Simulation summary

At the PBEsol level, GaInLu₃N₅ (Imm2) (remark: doubtful) shows a harmonic mean of the directional hole effective masses of 0.398 mₑ. At the r2SCAN level, Mg₂P₄PbSi (I4̄) shows a harmonic mean of the directional hole effective masses of 0.348 mₑ. At the PBEsol level, ScRhZn2Cd2 (Imm2) (remark: doubtful: the gap is so narrow that the bands may be inverted) shows a harmonic mean of the directional hole effective masses of 0.147 mₑ. At the PBEsol+U+SOC level, CdCu₂Se₄Si (I4̄2m) shows a harmonic mean of the directional hole effective masses of 0.224 mₑ. At the r2SCAN level, Ra2LuBiO6 (Fm-3m) (remark: doubtful) shows a harmonic mean of the directional hole effective masses of 1.070 mₑ. At the PBEsol level, AgAsCs₂ (Cmcm) shows a harmonic mean of the directional hole effective masses of 0.979 mₑ, a polycrystalline shear modulus in the Voigt-Reuss-Hill approximation of 7.09 GPa, a Young's modulus E in the Hill approximation of 18.83 GPa, a Poisson's ratio from the Hill-averaged bulk and shear moduli of 0.329 and an aggregate compressional wave velocity VP of 2.286 km s⁻¹. According to PBEsol, Ti2Si5C7 (R3m) (remark: doubtful) has a harmonic mean of the directional hole effective masses of 0.945 mₑ. According to LDA, GeSi₁₁ (Pmm2) has a harmonic mean of the directional hole effective masses of 0.212 mₑ, a polycrystalline shear modulus in the Voigt-Reuss-Hill approximation of 62.35 GPa, a Young's modulus E in the Hill approximation of 153.5 GPa, a Poisson's ratio from the Hill-averaged bulk and shear moduli of 0.231 and a calculated Vickers hardness (empirical relation) of 9.415 GPa.